DFT results

At the r2SCAN+rVV10 level, a surface W atom (bonded to 10 W, and to Hf of the adsorbate; level with the adsorbate-free surface's top heavy atom) beside intact adsorbed HfCl4 on clean (110) surface of tungsten (coverage 0.88 per nm²) shows a shortest W–W bond length of 2.65 Å, a largest bonded W–W distance of 3.27 Å and a d(W–Hf_ads) of 2.76 Å.